{"formula": "InBS3", "sg": "No. 15", "xc": "r2SCAN+rVV10", "volume [Å³/atom]": 19.6}
{"formula": "thorium diboride (ThB2)", "sg": "No. 191", "xc": "r2SCAN meta-GGA", "net moment [μB/atom]": 0.00}
{"formula": "Cs3Li2InSn3", "sg": "Pnma", "case": "(101) surface", "xc": "r2SCAN meta-GGA", "surface energy [J/m2]": 0.15}
{"formula": "Zn2GeO3", "sg": "No. 129", "xc": "r2SCAN meta-GGA", "volume [Å³/atom]": 12.3}